Calculated properties

Sn replacing Si next to a F interstitial defect (Sn_Si–Fᵢ) in quartz (silica) [P3₂21] (charge 0, spin 1/2, about C1 symmetry, nucleus: F with 1 Sn at 2.02 Å and 1 O at 2.06 Å, part of the defect, 2.06 Å from the atom with the most spin) was studied in PBEsol on HSE06 geometries (remark: HSE06, which gave the structure, may spread the hole too far; in a test radical the isotropic part was over 25% off the all-electron value), where its Fermi contact hyperfine constant for ¹⁹F equals 143 MHz and its anisotropic ¹⁹F hyperfine constant b (A∥ = a + 2b) equals 542 MHz.